Calculated properties

With DFT-PBEsol, we obtain for Sc2V11Ni3 (space group P4/mmm, no. 123) a K0 of 174 GPa.